Computed values

PET-OMat-S (machine-learned potential) gives the (11-20) surface of ZnAl3C3 [R3m] (6.8 Å film) a specific surface energy of 1.72 J m⁻².

SevenNet-0 (machine-learned potential) predicts that barium hafnium oxide (Ba3HfO5) [I4/mcm, tetragonal] has a Voigt–Reuss–Hill shear modulus of 25.90 GPa, an E_VRH of 67.43 GPa, a C11 of 89.91 GPa, a C12 of 27.82 GPa, a C13 of 44.26 GPa and a C33 of 104.6 GPa.

PET-OMat-S (machine-learned potential) gives the (001) surface of rock-salt ZrN [Fm-3m] (9.2 Å film) a specific surface energy of 1.16 J m⁻².

DFT-PBE predicts that neutral gallium on the phosphorus site (Ga(P)) in aluminum gallium phosphide (AlGaP2) [P-4m2, tetragonal] (relative to the pure elements, supercell of 32 atoms) has a formation enthalpy of 3.20 eV.

PBE0@PBE predicts that the (010) dialuminum triselenide surface [Cc, monoclinic] (thickness t = 13.4 Å) has a valence band maximum below the vacuum level of 7.06 eV.

RPBE predicts that the (001) face of tantalum niobium carbide (Ta2NbC3) [Immm, orthorhombic] (thickness t = 19.0 Å) (remark: doubtful: it includes the strain energy of another functional's geometry) has a specific surface energy of 3.22 J m⁻².

WC gives the Ni-Cu compound NiCu2 [Immm, orthorhombic] (remark: doubtful) a density of states within about 0.2 eV of the Fermi energy of 0.570 states/eV per atom.

DFT-PBEsol gives the (10-10) iron palladium surface [P63/mmc, hexagonal] (thickness t = 4.6 Å) a density of states within about 0.2 eV of the Fermi energy of 0.656 states/eV per atom, an electron spin polarization in an energy window around E_F of -51.18 % and a largest single-site spin moment (m_max) of 2.979 Bohr magnetons.

DFT-PBEsol predicts that the (100) face of tantalum niobium nitride (TaNbN) [P4/nmm, tetragonal] (thickness t = 4.7 Å) has a specific surface energy of 2.74 J m⁻².

r²SCAN+rVV10 gives the (001) C49 zirconium disilicide surface (thickness t = 7.3 Å) a WF of 4.39 eV. As measured, ZrSi2 (Cmcm) has a work function of 4.1 eV.

RPBE predicts that the (100) face of Ni-Al-Bi compound Ni2AlBi [Pmn21, orthorhombic] (thickness t = 7.9 Å) has a WF of 4.17 eV.

DFT-PBE predicts that ScInAl2N4 [P2/m] has a lattice parameter along the a axis of 5.293 Å, a b of 3.084 Å and a c of 5.370 Å.

DFT-PBE gives neutral aluminum on the indium site (Al(In)) (site 2 of 2) in indium gallium aluminum sulfide (In2GaAlS6) [R3, rhombohedral] (relative to the pure elements, supercell of 30 atoms) (remark: doubtful: it includes the strain energy of another functional's geometry) a formation enthalpy of -1.28 eV.

DFT (LDA) gives a neutral cobalt monovacancy (V(Co)) in Fe-Co compound Fe5Co3 [Im-3m, cubic] (calculated in a cell of 32 atoms) a density of states within about 0.4 eV of the Fermi energy of 0.889 states/eV per atom, an electron spin polarization in an energy window around E_F of -37.65 %, a total spin magnetic moment of the cell of 69.31 Bohr magnetons and a largest single-site spin moment (m_max) of 2.578 Bohr magnetons.

SCAN gives a substitutional antimony impurity at the molybdenum site (Sb(Mo)) (site 2 of 2) in molybdenum mononitride [P63/mmc, hexagonal] (with 25% antimony) a density of states within about 0.4 eV of the Fermi energy of 0.271 states/eV per atom.

DFT-PBEsol gives the (110) surface of MoCoSi [F-43m] (3.9 Å film) an average distance from each atom to its closest neighbor of 2.250 Å, a film thickness (nucleus to nucleus) of 2.024 Å and a smallest interatomic separation of 2.211 Å.

DFT-PBE predicts that the (110) SnCs2Br2I4 surface [Imm2, orthorhombic] (thickness t = 20.6 Å) has a CBM depth below vacuum of 5.12 eV.

DFT-PBEsol predicts that Ca2GeSn3O6 [Cm, monoclinic] has a V/N of 17.4 Å3/atom.

HSE06@PBE predicts that lithium zinc tin selenide (Li2ZnSnSe4) [I-4, tetragonal] has a theoretical largest eigenvalue gap in the neighborhood of the Fermi level of 2.310 eV and a theoretical E_gap (HOMO-LUMO) of 2.310 eV. Experiment gives Li2ZnSnSe4 (monoclinic, Pc) a band gap of 2.0 eV.

MACE-MPA-0+D3(BJ) (machine-learned potential) gives a 2D sheet of MoSSe [Imm2, orthorhombic] (number of layers: 1) a cleavage energy E_cl of 0.51 J m⁻².

DFT-HSE06 predicts that SnGe2SiO8 [Pm, monoclinic] has a theoretical bandgap of 3.63 eV.

SevenNet-0 (machine-learned potential) predicts that TiZrSrBaO6 [Pmmm, orthorhombic] has a V/N of 13.9 Å3/atom.

PBE0@PBE gives the (10-10) face of hexagonal diamond (carbon) (17.4 Å layer with hydrogen surface passivation) a valence band maximum below the vacuum level of 3.73 eV.

PBE0 gives a neutral iridium monovacancy (V(Ir)) (site 2 of 2) in a sheet of bismuth iridium niobium sulfide (BiIr2NbS8) (calculated in a cell of 36 atoms) a theoretical largest eigenvalue gap in the neighborhood of the Fermi level of 1.529 eV, a theoretical E_gap (HOMO-LUMO) of 1.529 eV, a total spin magnetic moment of the cell of 1 Bohr magnetons and a largest single-site spin moment (m_max) of 0.328 Bohr magnetons.